At the r2SCAN+U level, MgAg2O4 (space group I41/amd, #141) shows a shear modulus of 28 GPa and a Young's modulus of 75 GPa.
According to HSE06, chalcopyrite lithium indium selenide (space group I-42d, #122) has a formation enthalpy of -1.01 eV per atom.
According to r²SCAN, Gd3GaO (space group Pm-3m) has a phonon mean-free-path at a normalised accumulated thermal conductivity of 0.5 at 300 K (Peierls–Boltzmann equation, r²SCAN) of 17.7 nm and a four-phonon scattering fraction for heat-carrying modes at 300 K from the Boltzmann transport equation with r2SCAN of 11.7 %.
At the AMSET (on r2SCAN's bands) level, Mg2As2O7 (space group C2) shows an electron drift mobility in the photodiode of 31.0 cm² V⁻¹ s⁻¹ and a mobility μ_p of holes in the photodiode material of 1.9 cm² V⁻¹ s⁻¹.
At the HSE06+D3 level, cesium trifluoromethoxide (CsCOF3) (space group P21/c, #14) shows a calculated band gap of 7.98 eV.
According to r2SCAN+rVV10, SnGdTe (space group P4/nmm, #129) (remark: the magnetic order is undecided) has a magnetic moment per atom of 0.00 Bohr magnetons per atom.
According to r²SCAN, La2Cu5Ge3 (space group Ibam) has a magnetic moment per atom of 0.00 Bohr magnetons per atom.
At the r²SCAN level, Cu3PSe3S (space group Cm, #8) shows a magnetic moment per atom of 0.00 Bohr magnetons per atom.
At the r²SCAN level, TaAl11La6O28 (space group C2, #5) shows a ρ_calc of 5.10 g/cm3, an energy relative to competing phases of 35 meV atom⁻¹ and an energy of cohesion of 6.74 eV per atom.
According to r²SCAN, BiSc3B4O12 (space group R32, #155) has a shear modulus of 56 GPa and a Young's modulus of 151 GPa.
At the r²SCAN level, InMgSc3 (space group Cmcm, #63) (remark: the magnetic order is undecided) shows a largest site-resolved magnetic moment of 0.40 μB, a μ_0M_s of 0.08 T and an absolute spin polarisation at the Fermi level of 6 %.
According to r2SCAN+rVV10, the (111) face of Ag2LaSb2 (space group Cmcm, #63) has a work function φ of 3.82 eV.
According to r²SCAN, ZrThBa2O6 (space group C2/m, #12) has a formation enthalpy of -3.59 eV per atom.
According to r²SCAN, GaScZn3O6 (space group R3m, #160) has a bulk modulus B_0 of 171 GPa.
According to r2SCAN+rVV10, AlBaGeF (space group P4/nmm, #129) has a ⟨σ_abs⟩/V over the 400–700 nm band for a small sphere in H₂O of 3.2 μm² per μm³.
At the r²SCAN level, SrGaBO3F2 (space group P-62c, #190) shows a bulk modulus B_0 of 87 GPa.
At the Boltzmann equation in r2SCAN level, NaSi2N3 (space group Cmc21) shows a coherence fraction κ_C/(κ_P + κ_C) at 300 K from r2SCAN BTE calculations of 0.98 %, a lattice thermal conductivity anisotropy ratio κ_max/κ_min at 300 K (BTE, r2SCAN) of 1.24, a r2SCAN BTE phonon thermal conductivity κ_ph in the direction of poorest heat conduction at 300 K of 34.16 W/m-K, a mean phonon Γ/ω at 300 K (r2SCAN BTE) of 0.60 % and an average κ_L (r2SCAN, 300 K) of 38.8 W/m-K.
At the HSE06 level, AlGeO3 (space group P-31m, #162) shows a 300 K lattice thermal conductivity (LTC) along a from the Peierls–Boltzmann equation using HSE06 of 56.18 W/m-K, a κ_lat along the b axis at 300 K from the phonon Boltzmann equation in HSE06 of 56.18 W/m-K, a HSE06 lattice thermal conductivity κ_lat in the c direction at 300 K from the phonon Boltzmann equation of 29.79 W/m-K, a phonon mean free path at 50% cumulative lattice thermal conductivity at 300 K (BTE, HSE06) of 269.2 nm, a κ_L,avg (300 K, isotopically pure, BTE, HSE06) of 49.14 W/m-K and a HSE06-BTE ratio of four-phonon to total scattering for heat-conducting modes at T = 300 K of 2.4 %.
At the r²SCAN level, Ca2Zn2Si3 (space group Cmcm) shows a formation enthalpy of -0.40 eV per atom.
At the Meep, on r2SCAN level, C15 W2Hf (space group Fd-3m, #227) shows a contrast of the reticle's dense line/space pattern of 95.7 % and a mask's best-focus shift between two pitches of 5.6 nm.
At the r²SCAN level, ZrHf2N4 (space group Pnma, #62) shows a volume per atom of 12.0 A^3/atom.
According to r2SCAN+U, MnAs2O6 (space group P-31m, #162) has a ρ_calc of 5.29 g/cm3 and an energy relative to competing phases of -57 meV atom⁻¹.
At the r²SCAN level, delafossite copper tantalum nitride shows an ε_s of 140.4.
According to phonons at Γ and the response to a field (r2SCAN), CdCuAgSiS4 (space group I-4, #82) has a static dielectric constant used in AMSET of 9.4 and an effective polar phonon energy of 28 meV.